Computed values

AuAg₄Sn (space group C2/m, monoclinic) by GAM → volume per atom 19.8 Å3/atom